1. Ta(CH3)3(NH2)Cl2 adsorbed on the nitrogen-terminated (10-11) face of epsilon-phase TaN: rev-vdW-DF2 (remark: a bond is so stretched that an adsorbate may be little more than its pieces; a pose with a barely broken bond is lower; some starts fell apart, so it may be short-lived) net Bader charge on the adsorbate -0.61 e, work function change on adsorption (one adsorbate per 1.12 nm²) 0.41 eV, highest harmonic wavenumber of the adsorbate 3427 cm-1
2. BN adsorbed on Rh(211): rev-vdW-DF2 net Bader charge on the adsorbate -0.38 e, work function change on adsorption (one adsorbate per 1.07 nm²) 0.19 eV, highest harmonic wavenumber of the adsorbate 1103 cm-1
3. AlCl3 adsorbed on bare TiC(100), coverage 0.82 per nm², intact: r2SCAN+rVV10 net Bader charge on the adsorbate -0.03 e, work function change on adsorption 0.64 eV
4. CHNH2 adsorbed on the ScSi (010) face terminated by scandium and silicon (c axis shortest, b axis longest): rev-vdW-DF2 net Bader charge on the adsorbate -0.93 e, work function change on adsorption (one adsorbate per 1.16 nm²) -0.16 eV, highest harmonic wavenumber of the adsorbate 3414 cm-1